First-principles data

r²SCAN+rVV10 run on supported Bi_3 cluster on a single layer of MoTe₂, most stable structure that is 3D or stands on the surface finished: minimum Bi–Bi distance within the cluster = 2.81 Å, shortest distance to a surface Te atom = 2.91 Å, net atomic charge summed over the cluster, Bader method = 0.05 e, Hirshfeld-partitioned net spin moment on the supported cluster = 0.6 μ_B, adhesion energy of the cluster to the support, without cluster relaxation energy (positive = attractive) = 0.80 eV